Q: What does rev-vdW-DF2 give for the band of the bend of OH bonded to Si (the higher in wavenumber of 2 such; one mode per cell) at the reacting site after the step O-H* + Hf(OMe)4 → O-Hf(OMe)3* + MeOH on (101)-oriented alpha-cristobalite SiO2 with 4.9 Q3 Si-OH surface sites per nm² (1.6 nm² surface cell) (remark: not checked against measurements; the product may have lower forms)?
A: The infrared intensity (per cell, field normal to the surface) is 1.0 km/mol.